r2SCAN gives substitutional Au on the Rh site (Au_Rh) in RhIrY2 [P4/mmm] (1 in 8) a substitution energy of -0.03 eV. r2SCAN predicts that MnFe2GeN [I4/mcm] (remark: not the ground state; doubtful) has a shear modulus (Hill average) of 27.07 GPa, a Young's modulus (Hill average) of 76.73 GPa, an elastic constant C11 of 250.7 GPa, an elastic constant C12 of 129.1 GPa, an elastic constant C13 of 99.10 GPa and an elastic constant C33 of 238.9 GPa.